DFT results

| compound | case | functional | remark | result |
|---|---|---|---|---|
| amorphous InGaZnO4 cooled from the melt at 270 K/ps | Ga atom (bonded to 4 O at 1.82 to 1.89 Å) (the 3rd highest in coupling of 3 such), melt-quench model no. 6, without defects | r2SCAN | such values missed their lab check; a learned potential made the glass | ⁷¹Ga NMR quadrupolar coupling parameter C_Q 10.8 MHz; quadrupolar asymmetry parameter ηQ 0.30 |
| glassy Ga2O3 | Ga atom (with a share of the trapped electrons; neighbours O at 1.88, 1.91 and 1.95 Å; nearest metal Ga at 2.51 Å; 3.58 Å from the defect) at interstitial H (charge -1; as a hydroxyl; nearest metals Ga at 2.4 Å, Ga at 2.6 Å, Ga at 2.7 Å, Ga at 2.8 Å and Ga at 2.9 Å) | LAK on r2SCAN geometries | such values missed their lab check; a learned potential made the glass; metals trap two of the electrons, and in HSE06 such forms are almost never as stable as charge +1; includes a lasting rearrangement of the glass; the sign means little, as η is near 1 | ⁷¹Ga NMR quadrupolar coupling parameter C_Q -26.1 MHz; quadrupolar asymmetry parameter ηQ 0.96 |
| amorphous In-Ga-Zn oxide (In:Ga:Zn = 1:1:2) | Ga atom (bonded to 4 O at 1.83 to 1.97 Å), defect-free, quenched sample 5 | LAK on r2SCAN geometries | such values missed their lab check; a learned potential made the glass | ⁷¹Ga NMR quadrupolar coupling parameter C_Q 14.9 MHz |
| amorphous In-Ga-Zn oxide (In:Ga:Zn = 1:3:2) | Ga atom (bonded to 4 O; 3.75 Å from the defect) at interstitial H (charge -1; as a hydroxyl; nearest metals Zn at 2.4 Å, In at 2.7 Å, In at 2.8 Å, Ga at 2.8 Å and Ga at 3.0 Å) | HSE06 on r2SCAN geometries | such values missed their lab check; a learned potential made the glass; it may ionize in a larger cell; metals trap two of the electrons, and in HSE06 such forms are almost never as stable as charge +1 | ⁷¹Ga NMR quadrupolar coupling parameter C_Q 21.1 MHz |
| amorphous indium gallium oxide with an atomic In:Ga ratio of 1:1 | Ga atom (bonded to 4 O at 1.80 to 1.88 Å), melt-quench model no. 4, without defects | HSE06 on r2SCAN geometries | such values missed their lab check; a learned potential made the glass | ⁷¹Ga NMR quadrupolar coupling parameter C_Q 8.7 MHz |